Computed values

Compound; Symmetry; Case; Theory; Remark; Result
4H-SiC; P63mc; phosphorus–vacancy complex (P_Si–V_Si), 4H polytype, charge -1, Cs symmetry, local vibrational mode: the 2nd highest of 2, mostly of atoms other than the defect's P, in a phonon gap; r²SCAN; -; "kinetic energy fraction of the mode localized on a C neighbor at 1.86 Å from the defect P 0.46; fraction of the mode's kinetic energy on a nearby C atom 0.10; kinetic energy fraction of the mode localized on a C neighbor at 1.84 Å from the defect P 0.09; kinetic energy distribution (KED) fraction for the P atom in the defect 0.05"
beta-Ga2O3; C2/m; Be on Ga's site next to F on O's site, charge +1, at a 4-fold site of Ga and a 3-fold site of O, C1 symmetry, local vibrational mode: the only one, mainly a stretch of O-Be; r²SCAN; may lie within the host's longitudinal optical band; "kinetic energy distribution (KED) fraction for the Be atom in the defect 0.58; normalized kinetic energy distribution (KED) weight in the mode for a neighboring O atom 1.58 Å away from the defect's Be 0.22; normalized kinetic energy distribution (KED) weight in the mode for a neighboring O atom 1.64 Å away from the defect's Be 0.03"
zircon-type HfSiO4; -; boron–phosphorus complex (B_Si–P_Si), charge 0, Cs symmetry, local vibrational mode: the 4th highest of 6, in a phonon gap; r²SCAN; -; "kinetic energy distribution (KED) fraction for the B atom in the defect 0.69; fraction of the mode's kinetic energy on an O atom 1.51 Å from the defect's B (largest fraction among 4 such atoms) 0.06; proportion of the vibrational mode's kinetic energy carried by an O neighbour 1.51 Å away from the B of the defect (2nd greatest share of 4 such neighbours) 0.06; proportion of the vibrational mode's kinetic energy carried by an O neighbour 1.51 Å away from the B of the defect (3rd greatest share of 4 such neighbours) 0.03; E_kin(atom)/E_kin(mode) for O at 1.51 Å from the defect B (rank 4 of 4 such atoms, largest share first) 0.03; vibration angle of the defect's B atom with respect to the c-axis 89 deg"
hexagonal GaN; -; boron–oxygen complex (B_Ga–O_N), charge +1, Cs symmetry, local vibrational mode: the 4th highest of 10, in a phonon gap; r²SCAN; -; "kinetic energy distribution (KED) fraction for the O atom in the defect 0.49; kinetic energy fraction of the mode localized on a Ga neighbor at 1.93 Å from the defect O 0.04; vibration angle of the defect's O atom with respect to the c-axis 21 deg"
HfZrO4; Pc; C on O's site next to Sc on Hf's site, polar orthorhombic phase, Hf and Zr in alternate (001) planes, charge +2, at a 3-fold site of O, C1 symmetry, local vibrational mode: the 2nd highest of 2, mainly a stretch of O-C; r²SCAN; -; "kinetic energy distribution (KED) fraction for the C atom in the defect 0.63; normalized kinetic energy distribution (KED) weight in the mode for a neighboring O atom 1.42 Å away from the defect's C 0.31"
zincblende AlAs; -; carbon–oxygen complex (C_As–O_As), charge 0, Cs symmetry, local vibrational mode: the 11th highest of 12 found about its light atoms, in a phonon gap; r²SCAN; further local modes may be missing; "fraction of the mode's kinetic energy on a nearby As atom (3rd largest contribution among 4 such atoms) 0.07; squared amplitude of the normalised mass-weighted eigenvector on a nearby As atom (4th largest value among 4 such atoms) 0.06"
zinc-blende InP; F-43m; interstitial P, charge 0, Cs symmetry, local vibrational mode: the highest of 3 found about its light atoms, mainly a stretch of P-P; r²SCAN; -; "kinetic energy distribution (KED) fraction for the P atom in the defect 0.50; squared amplitude of the mode's normalized mass-weighted eigenvector on one P atom 2.13 Å from the defect's P 0.48; angular deviation from ⟨110⟩ of the motion of the phosphorus atom in the defect 15 deg"
cubic GaAs; -; silicon–vacancy complex (Si_As–V_As), charge +2, Cs symmetry, local vibrational mode: the 3rd highest of 3, mainly a stretch of Ga-Si; r²SCAN; -; "kinetic energy distribution (KED) fraction for the Si atom in the defect 0.70; kinetic energy fraction of the mode localized on a Ga neighbor at 2.41 Å from the defect Si 0.16; kinetic energy fraction of the mode localized on a Ga neighbor at 2.33 Å from the defect Si 0.08; angular deviation from ⟨111⟩ of the motion of the silicon atom in the defect 16 deg"
diamond-cubic Ge; Fd-3m; aluminum–oxygen complex (Al_Ge–O_i), at the measured lattice, charge -1, Cs symmetry, local vibrational mode: the 4th highest of 4, an asymmetric Ge-Al-Ge stretch; r²SCAN; -; "kinetic energy distribution (KED) fraction for the Al atom in the defect 0.76; mode KE fraction on one Ge at 2.42 Å from defect Al (higher of 2 values) 0.12; lesser of the fractional contributions to the mode kinetic energy from the 2 Ge neighbours 2.42 Å away from the Al of the defect 0.11; angular deviation from ⟨110⟩ of the motion of the aluminum atom in the defect 2 deg"
argutite (GeO2); -; nitrogen–vacancy complex (N_O–V_O), charge +1, nearly C2v symmetry, local vibrational mode: the only one; r²SCAN; -; "kinetic energy distribution (KED) fraction for the N atom in the defect 0.86; mode KE fraction on one Ge at 1.79 Å from defect N (higher of 2 values) 0.03; lesser of the fractional contributions to the mode kinetic energy from the 2 Ge neighbours 1.79 Å away from the N of the defect 0.03; vibration angle of the defect's N atom with respect to the c-axis 0 deg"
B4 ZnO; -; aluminum–magnesium complex (Al_Zn–Mg_Zn), charge +1, Cs symmetry, local vibrational mode: the 5th highest of 9, in a phonon gap; r²SCAN; -; "kinetic energy distribution (KED) fraction for the Mg atom in the defect 0.21; fraction of the mode's kinetic energy on an O atom 1.79 Å from the defect's Al (largest fraction among 4 such atoms) 0.18; kinetic energy distribution (KED) fraction for the Al atom in the defect 0.13; proportion of the vibrational mode's kinetic energy carried by an O neighbour 1.79 Å away from the Al of the defect (2nd greatest share of 4 such neighbours) 0.08; proportion of the vibrational mode's kinetic energy carried by an O neighbour 1.79 Å away from the Al of the defect (3rd greatest share of 4 such neighbours) 0.07; E_kin(atom)/E_kin(mode) for O at 1.79 Å from the defect Al (rank 4 of 4 such atoms, largest share first) 0.07"
zinc-blende GaP; F-43m; N on P's site next to Si on Ga's site, charge -1, Cs symmetry, local vibrational mode: the 8th highest of 8, in a phonon gap; r²SCAN; -; "mode KE fraction on one P at 2.43 Å from defect Si (higher of 2 values) 0.22; lesser of the fractional contributions to the mode kinetic energy from the 2 P neighbours 2.43 Å away from the Si of the defect 0.19; kinetic energy distribution (KED) fraction for the Si atom in the defect 0.14; kinetic energy fraction of the mode localized on a Ga neighbor at 2.48 Å from the defect Si 0.10; mode KE fraction on one Ga at 1.96 Å from defect N (higher of 2 values) 0.03; lesser of the fractional contributions to the mode kinetic energy from the 2 Ga neighbours 1.96 Å away from the N of the defect 0.03"
Cu2O; Pn-3m; N on O's site next to interstitial H, charge 0, Cs symmetry, local vibrational mode: the 2nd highest of 5, a bend or wag of H across its bond to N; r²SCAN; the structure may be metastable in r2SCAN; "kinetic energy distribution (KED) fraction for the H atom in the defect 0.95; kinetic energy distribution (KED) fraction for the N atom in the defect 0.03; angular deviation from ⟨110⟩ of the motion of the hydrogen atom in the defect 1 deg"
cubic Y2O3; -; silicon–oxygen complex (Si_Y–O_i), charge +1, C1 symmetry, local vibrational mode: the 4th highest of 5; r²SCAN; -; "fraction of the mode's kinetic energy on an O atom 1.65 Å from the defect's Si (largest fraction among 3 such atoms) 0.33; proportion of the vibrational mode's kinetic energy carried by an O neighbour 1.65 Å away from the Si of the defect (2nd greatest share of 3 such neighbours) 0.28; proportion of the vibrational mode's kinetic energy carried by an O neighbour 1.65 Å away from the Si of the defect (3rd greatest share of 3 such neighbours) 0.24; kinetic energy distribution (KED) fraction for the Si atom in the defect 0.13"
CuAu-type In0.5Ga0.5As; -; silicon–zinc complex (Si_Ga–Zn_Ga), In and Ga in alternate (001) planes (the real alloy is mostly random), charge 0, Cs symmetry, local vibrational mode: the 2nd highest of 3, mainly a stretch of As-Si; r²SCAN; -; "kinetic energy distribution (KED) fraction for the Si atom in the defect 0.82; kinetic energy distribution (KED) fraction for the more strongly contributing of 2 As atoms located 2.42 Å from the defect Si 0.10; normalized kinetic energy distribution (KED) weight in the mode for a neighboring As atom 2.41 Å away from the defect's Si 0.03; fractional contribution to the mode's kinetic energy from the smaller contributor of 2 arsenic atoms 2.42 Å from the defect's silicon 0.02; vibration angle of the defect's Si atom with respect to the c-axis 57 deg"
monoclinic ZrO2; P21/c; Ca on Zr's site next to Si on Zr's site, charge -2, C1 symmetry, local vibrational mode: the 3rd highest of 3; r²SCAN; may lie within the host's longitudinal optical band; "normalized kinetic energy distribution (KED) weight in the mode for a neighboring O atom 1.67 Å away from the defect's Si 0.29; kinetic energy distribution (KED) fraction for the Si atom in the defect 0.28; normalized kinetic energy distribution (KED) weight in the mode for a neighboring O atom 1.66 Å away from the defect's Si 0.17; normalized kinetic energy distribution (KED) weight in the mode for a neighboring O atom 1.69 Å away from the defect's Si 0.03"